Computed values

When Au2 Ca1 Mo4 [R3m] is calculated with r²SCAN, the net magnetic moment is 0.00 μB/atom.

We ran r²SCAN on N1 Ni6 Y3 [Pmn2$_{1}$] (remark: the magnetic order is undecided) and found that its net magnetic moment is 0.00 μB/atom.

When Co2SiO4 [I-42d] is calculated with HSE, the net magnetic moment is 0.00 μB/atom.

When Cu2 O5 Sn1 [P2/c] is calculated with r²SCAN+rVV10, the net magnetic moment is 0.00 μB/atom.

We ran r²SCAN on As2 Cs1 V2 [I4/mmm] and found that its net magnetic moment is 0.00 μB/atom.

We ran GGA-PBEsol on Fe8 Nb3 Zn1 [P3m1] and found that its net magnetic moment is 0.04 μB/atom.

We ran r²SCAN+U on Cu3 O12 Ta2 Ti2 [C2/m] and found that its net magnetic moment is 0.00 μB/atom.

When K2 Se3 Sn2 [Pmmn] is calculated with rev-vdW-DF2, the net magnetic moment is 0.00 μB/atom.

We ran HSE on Ag3 O4 V1 [P2$_{1}$/m] and found that its net magnetic moment is 0.00 μB/atom.

We ran r²SCANh on Li1 Rh1 S2 [P-3m1] and found that its net magnetic moment is 0.00 μB/atom.

Experiment gives Mn3InN (Pm-3m) a saturation moment per atom of 0.618 μB (perovskite, ferromagnetic, per Mn atom). When cubic antiperovskite Mn$_{3}$InN is calculated with r²SCAN, the net magnetic moment is 0.70 μB/atom.

We ran r²SCAN on Sc2Re [I4/mmm] and found that its net magnetic moment is 0.00 μB/atom.

We ran HSE on Ac1 La2 Mn1 O3 P1 Se1 [P4/nmm] and found that its net magnetic moment is 0.00 μB/atom.

We ran r²SCAN on La3Rh2Pt [Cmcm] and found that its net magnetic moment is 0.00 μB/atom.

We ran r²SCAN on Mo1 N4 Ti2 [Cmcm] and found that its net magnetic moment is 0.00 μB/atom.

When MgAl4V3O4(BO3)4 [Pm] is calculated with r²SCAN+U, the net magnetic moment is 0.00 μB/atom.

When B1 Ba2 Be2 C6 K1 O18 [I-42d] is calculated with HSE, the net magnetic moment is 0.00 μB/atom.

When Se1 Si1 [F222] is calculated with r²SCAN+rVV10, the net magnetic moment is 0.00 μB/atom.

We ran r²SCAN on Ba3 Ga1 N4 Ti1 [Cmcm] (remark: the magnetic order is undecided) and found that its net magnetic moment is 0.08 μB/atom.

We ran r²SCAN on Fe3 Mo1 Sc2 [P6$_{3}$/mmc] and found that its net magnetic moment is 0.00 μB/atom.

We ran r²SCAN on Rh1 Ta2 Zn1 [P4mm] and found that its net magnetic moment is 0.00 μB/atom.

We ran r²SCAN on Ag1 Ga3 Y4 [P6$_{3}$/mmc] and found that its net magnetic moment is 0.00 μB/atom.

When Bi2 Cl1 O4 Pr1 [P4/mmm] is calculated with r²SCAN+rVV10 (remark: 4f moments left out), the net magnetic moment is 0.00 μB/atom.

We ran r²SCAN on N6 Ti3 W1 [P2/m] and found that its net magnetic moment is 0.00 μB/atom.